[PBEsol+DMFT at 600 K with a fixed double counting, paramagnetic] marcasite-type NiSb2: gap in the paramagnetic DMFT spectral function = 0.0 eV, ratio of the DMFT effective mass to the band mass = 1.11, DMFT Sommerfeld coefficient per mole of formula units = 3.6 mJ/(mol K²), highest DMFT-calculated instantaneous local moment along the quantization axis = 0.98 μB, largest long-time local moment (z component, paramagnetic DMFT) = 0.05 μB
[r²SCAN] ilmenite-type LiAsO3(0001): surface energy σ = 0.3 J m⁻²
[RPBE] Sb(SH)S (space group Pnma), compare: mixture: V_0 (RPBE) = 30.03 Å³/atom, formation energy computed using the RPBE functional = -0.198 eV/atom
[r²SCAN] PdBi (space group P63/mmc, hexagonal): theoretical density = 11.57 g cm⁻³, energy above the convex hull of competing phases = -47 meV atom⁻¹, crystal binding energy relative to isolated atoms = 3.49 eV/atom, D(E_F) = 0.42 per eV per atom; vs experiment: density = 11.88 g/cm³ (sobolevskite, X-ray density)